DFT results

We ran MS-B86bl on the Tl_Al defect in SrNiAl2 (Cmcm) (1 in 16) and found that its density of states within about 0.4 eV of the Fermi energy is 0.501 states/eV per atom.